Computed values

When orthorhombic Sc2SnO4 in Pca2_1 is calculated with r²SCAN+rVV10, the heat of formation is -3.14 eV/atom. When cubic LiHgIn3Bi4 in P-43m is calculated with r²SCAN+rVV10, the heat of formation is -0.08 eV/atom. When tetragonal CaIn3Ge4 in I-4m2 is calculated with DFT (r2SCAN), the heat of formation is -0.07 eV/atom. When orthorhombic AuNbSbTe4 in Pnma is calculated with r²SCAN+rVV10, the heat of formation is -0.27 eV/atom.